First-principles data

Q: What does PBE0-D3(BJ) give for the gas-phase reaction Hf(NMe2)3(O2CH) → Hf(NMe2)3 + O2CH?
A: The shortest Hf-O distance to the leaving ligand in the reactant is 2.247 Å, the longest Hf-O distance to the leaving ligand in the reactant is 2.310 Å, the total Wiberg-Mayer bond order to the leaving ligand is 0.68, the Bader charge on the leaving ligand in the reactant is -0.78 e and the electronic dissociation energy to unrelaxed fragments is 592 kJ/mol.